Simulation summary

## tetragonal GeSc₂Te₄ (I4̄m2, #119)
PET-OMat-S (machine-learned potential) results
atomic volume: 29.5 Å3/atom

## monoclinic CrCoSb₄ (P2/m, #10)
PBEsol results
atomic volume: 20.4 Å3/atom